Computed values

V5Pt (Cmmm) by DFT-HSE06 (remark: without LO-TO splitting) -> maximum zone-center phonon frequency (no LO-TO splitting) 349 cm⁻¹
LaPbPd (P6₃mc, No. 186) by DFT-PBEsol (remark: without LO-TO splitting) -> maximum zone-center phonon frequency (no LO-TO splitting) 150 cm⁻¹
RhSn₂ (Fm-3m, No. 225), biaxial ε_∥ = -1%, (001) plane by PET-MAD-S 1.6 (machine-learned potential) (remark: without LO-TO splitting) -> maximum zone-center phonon frequency (no LO-TO splitting) 168 cm⁻¹
Cl₆CsGeSb (P312, No. 149) by DFT (LDA) (remark: without LO-TO splitting) -> maximum zone-center phonon frequency (no LO-TO splitting) 253 cm⁻¹